Simulation summary

| formula | symmetry | system | theory | remark | result |
|---|---|---|---|---|---|
| calcium fluoride (CaF2) | Fm-3m, No. 225 | nitrogen atom occupying a fluorine lattice site, using elemental reference phases for the atomic chemical potentials | r2SCAN with HSE06 band edges | not checked against measurements | energy of defect formation with the Fermi level at the gap centre 8.82 eV; most stable charge state with the Fermi level at midgap 0.00 e |
| amorphous In2O3 | - | In atom (with a share of the trapped electrons; neighbours O at 2.06, 2.06 and 2.09 Å; nearest metal In at 3.23 Å; 2.96 Å from the defect) at interstitial H (charge -1; as a hydroxyl; nearest metals In at 2.6 Å, In at 2.6 Å, In at 2.8 Å, In at 2.9 Å and In at 3.0 Å) | LAK ΔSCF on r2SCAN geometries | not checked against measurements; a learned potential made the glass; it may ionize in a larger cell; metals trap two of the electrons, and in HSE06 such forms are almost never as stable as charge +1; includes a lasting rearrangement of the glass; without the cell's charged background, about 0.2 eV higher per unit of positive charge | In 3d core-level binding energy shift relative to the In average in the defect-free film -0.84 eV |